According to MACE-MPA-0 (machine-learned potential), HfTi2N (Cmmm, #65) has a GH of 73.15 GPa, a Young's modulus (Voigt–Reuss–Hill average) of 188.3 GPa, a Poisson's ratio (Voigt–Reuss–Hill average) of 0.287, an isotropic aggregate VP of 5.536 km s⁻¹, a vt (polycrystal) of 3.026 km s⁻¹ and a Debye temperature derived from elastic moduli of 407.6 K.

According to r2SCAN+rVV10, a Mg substitutional on Bi in Bi2Fe4O9 (Pbam, #55) (1 in 4) (remark: not the ground state; doubtful: it includes the strain energy of another functional's geometry) has a substitutional energy of -1.4 eV.

According to LDA, a neutral vacant N site (next to 1 Al, 2 Ga and 1 In) in ordered In0.125Ga0.625Al0.25N (P-4m2, #115) (32-atom cell) has a calculated maximum bandgap in the neighbourhood of the Fermi energy of 2.376 eV and a calculated ε(lowest unoccupied) − ε(highest occupied) of 0.000 eV.

According to HSE06, MgTi5Ni6 (C2/m, #12) has an electronic DOS in a window of about ±0.4 eV centered on the Fermi energy of 0.580 states/eV per atom.